Simulation summary

Within DFT-PBEsol, L12 Fe3Ni in Pm-3m (remark: doubtful: the cell and its end members may not have kept one structure) is found to have an enthalpy of mixing ΔH_mix with respect to pure Fm-3m iron and Fm-3m nickel of -10.52 meV atom⁻¹.
Within PET-OMat-S (machine-learned potential), L12 FeNi3 in Pm-3m (remark: doubtful: the cell and its end members may not have kept one structure) is found to have an enthalpy of mixing ΔH_mix with respect to pure Fm-3m iron and Fm-3m nickel of -110.5 meV atom⁻¹.